Calculated properties

MgZn2Se2S (Cmc21) was studied in r2SCAN+rVV10, where its incompressibility equals 65 GPa.
Ti7ZrN8 (Fm-3m, #225) was studied in DFT-PBEsol, where its incompressibility equals 295 GPa.
Within r2SCAN+rVV10, InIrBa3 (P21/c, #14) is found to have an incompressibility of 20 GPa.
Within DFT-r2SCAN, Rh2W (Pnma, #62) is found to have an incompressibility of 311 GPa.
Within r2SCAN+rVV10, CdHgTe2 (P-4m2, #115) is found to have an incompressibility of 43 GPa.
Sn3Hg8Ba3 (C2/m, #12) was studied in DFT-r2SCAN, where its incompressibility equals 39 GPa.
Within r2SCAN+D4, GeMo7S16 (Cm) is found to have an incompressibility of 52 GPa.
Within DFT-r2SCAN, Zn2AuGd (Fm-3m, #225) is found to have an incompressibility of 97 GPa.
PdHg7Ag16Ge8S32 (P1, #1) was studied in DFT-r2SCAN, where its incompressibility equals 57 GPa.
ZnMg3Sc4 (P4/mmm, #123) was studied in DFT-r2SCAN, where its incompressibility equals 57 GPa.
NiZnLa2O6 (R-3, #148) was studied in r2SCAN+U, where its incompressibility equals 175 GPa.
Within r2SCAN+rVV10, europium(III) bromide (EuBr3) (Cmcm, #63) is found to have an incompressibility of 24 GPa.
W23Rh48Si (Pm) was studied in DFT-r2SCAN, where its incompressibility equals 308 GPa.
V2CrO5 (C2/c, #15) was studied in DFT-r2SCAN, where its incompressibility equals 222 GPa.
ZnBa2Se3 (Pnma, #62) was studied in DFT-r2SCAN, where its incompressibility equals 39 GPa.
Within DFT-r2SCAN, AlGaZnS4 (I-4, #82) is found to have an incompressibility of 51 GPa.
VCu8Sr7O16 (Imm2, #44) was studied in r2SCAN+U, where its incompressibility equals 114 GPa.
Within r2SCAN+rVV10, MoAl31Bi16Sb16 (C2) is found to have an incompressibility of 51 GPa.
Sr3Au4Al4 (I-43m) was studied in DFT-r2SCAN, where its incompressibility equals 69 GPa.
Within r2SCAN+rVV10, Sb16Te3 (R-3m, #166) is found to have an incompressibility of 39 GPa.
ZnCd4S5 (I-4m2, #119) was studied in r2SCAN+rVV10, where its incompressibility equals 66 GPa.
Within r2SCAN+D4, aluminum arsenide (AlAs) is found to have an incompressibility of 78 GPa. In the lab, it shows a bulk modulus of 77 GPa (zincblende).
Within DFT-r2SCAN, Au2C3S3 (C2/m, #12) is found to have an incompressibility of 36 GPa.
Within r2SCAN+rVV10, ZrTe4 (P4/mcc, #124) is found to have an incompressibility of 31 GPa.
Within r2SCAN+U, CaCrO3 (Pnma) is found to have an incompressibility of 194 GPa. In the lab, it shows a bulk modulus of 189 GPa (perovskite, 298 K, high-pressure x-ray diffraction).
Gd2RaO4 (Pnma, #62) was studied in DFT-r2SCAN, where its incompressibility equals 116 GPa.
Within DFT-r2SCAN, Li2CuIn2 (R-3m) is found to have an incompressibility of 54 GPa.
Within r2SCAN+U, Cr7InCa8F40 (P-1, #2) is found to have an incompressibility of 72 GPa.
Within DFT-r2SCAN, TcCd7Hg8Te8S8 (P1, #1) is found to have an incompressibility of 47 GPa.
MgCu2GeSe4 (I-4, #82) was studied in r2SCAN+rVV10, where its incompressibility equals 65 GPa.
Nb9RhS20 (P-1, #2) was studied in r2SCAN+rVV10, where its incompressibility equals 43 GPa.
Within DFT-r2SCAN, K4CdAs2 (R-3m) is found to have an incompressibility of 16 GPa.